DFT results

[rev-vdW-DF2//r2SCAN+rVV10] (101) surface of α-cristobalite SiO₂ with 4.9 Q³ silanols per nm², reaction O-SnCl3* + NH3 → O-SnCl2(NH2)* + HCl (co-reactant's ligand exchange; following O-H* + SnCl4 → O-SnCl3* + HCl; the grafted Sn is bonded to one O of the surface), A_cell = 1.63 nm² (remark: r2SCAN+rVV10 missed its lab check on barriers; a lower path may exist): intrinsic activation energy (adsorbed state to transition state) = 1.29 eV, saddle-point energy relative to the reactant asymptote = 0.03 eV, reverse barrier from the adsorbed products = 0.05 eV, largest energy rise from any state to any later state along the reaction coordinate, including product desorption = 1.73 eV
[r2SCAN+rVV10] H-terminated Ge(001)-(2×1) except at the reaction site, reaction SiH2CH3* + H* → SiH2* + CH4(g) (elimination from an adsorbed fragment; the group's CH3 leaves with the other site's H) at the two atoms of one dimer (Ge-SiH2CH3 and Ge-H), in-plane supercell area 2.56 nm² (remark: not checked against measurements): activation energy from the start of the reaction path = 2.51 eV
[rev-vdW-DF2//r2SCAN+rVV10] (110) surface of silicon with every outermost atom terminated by a single fluorine atom, etch step (*Si)SiF3 + H2O(g) → *SiH + SiF3(OH)(g) (H2O breaking the last Si-Si back bond; once the site has reacted with 2 F2), A_cell = 1.25 nm² (remark: r2SCAN+rVV10 missed its lab check on barriers): barrier height ΔE‡ above the adsorbed pre-reaction complex = 0.86 eV, saddle-point energy relative to the separated-reactant asymptote = 0.65 eV